First-principles data

formula; symmetry; case; functional; remark; result
PtPdNiFe; I-4m2, tetragonal; -; r²SCAN with spin–orbit coupling; -; "magnetic anisotropy constant 1.88 MJ/m³; magnetic anisotropy energy 0.31 meV per magnetic atom; magnetic anisotropy field 4.4 T; magnetic hardness parameter 1.44; bound on the energy product 226 kJ/m³"
AuRu2Ta; P4/mmm, tetragonal; -; r²SCAN; -; field gradient's asymmetry (Ru) 0.17
amorphous Sc0.9Ta0.1O1.6 on GaN; -; -; r²SCAN with hybrid band edges; "a learned potential made the glass; this method failed a lab check: barrier for electrons"; electron barrier 1.527 eV
RbHgPuS3; Cmcm; -; r²SCAN+rVV10; -; "field gradient's asymmetry (Rb) 0.12; field gradient Vzz (Hg) -26.1 ×10²¹ V/m²; field gradient's asymmetry (Hg) 0.21"
PdBa6P2; C2/m, monoclinic; -; r²SCAN+rVV10; -; "plasma frequency 0.82 eV; rms Fermi velocity 2.02 ×10⁵ m/s; resistivity times mean free path 157 ×10⁻¹⁶ Ω m²; lowest plasma frequency 0.41 eV; highest plasma frequency 0.97 eV; resistivity times mean free path along best axis 108 ×10⁻¹⁶ Ω m²"
Ba5Si2Sb; I4/mcm, tetragonal; -; r²SCAN; -; "electrons per atom (filled shells, Sb 5p) 4.9; band centre from the Fermi level (filled shells, Sb 5p) -2.15 eV"
Ni9Mg2Ca; R-3m, rhombohedral; -; r²SCAN with spin–orbit coupling; -; "magnetic anisotropy constant 0.27 MJ/m³; magnetic anisotropy energy 0.029 meV per magnetic atom"
Cu/InGaAs2 (110); -; -; r²SCAN with HSE06 band edges; "this method failed a lab check: a barrier's change between two contacts on one III–V crystal; this method failed a lab check: a barrier's change between two nitrides or other such compounds on Si or Ge"; electron barrier 0.01 eV
Zn2MoO7Te; P21, monoclinic; cobalt-on-zinc substitution, 2a (0.02, 0, 0.26), allowed μ_i giving the lowest defect ΔH_f; r²SCAN with HSE06 band edges; -; formation energy with Fermi level at valence band top (charge 0) 0.13 eV
alpha-NaFeO2-type SrHfN2; R-3m; Nb on Hf's site, in the growth that favours it most; r²SCAN with HSE06 band edges; further charges may be stable; formation energy with Fermi level in mid gap -0.17 eV
Al2CaSiN4; Pmn21, orthorhombic; -; r²SCAN; signs depend on the cell's orientation; "second-harmonic coefficient (d33) -0.71 pm/V; second-harmonic coefficient (d32) 0.53 pm/V"
PbOsO3; Fd-3m; 189Os Mössbauer spectrum; r²SCAN; -; "quadrupole coupling (Os) -7.61 mm/s; field gradient Vzz (Os) -10.7 ×10²¹ V/m²; field gradient's asymmetry (Os) 0.62"